Crystal & Space group & Method & Remark & Density of states within about 0.2 eV of the Fermi level [states/eV per atom] \\
\hline
Nb$_2$CSe$_2$ & R-3m, rhombohedral & r2SCAN meta-GGA & doubtful: the average over energy may be far from the value at the Fermi level itself, and can even change the other way & 0.217 \\